First-principles data

compound, symmetry, system, theory, result
rhombohedral Bi2PS, R-3m, -, MS-B86bl, formation energy 0.08 eV per atom
trigonal Zn2BeTe3, P3m1, at a pressure of 1 GPa, PBEsol, V/N 25.5 Å^3/atom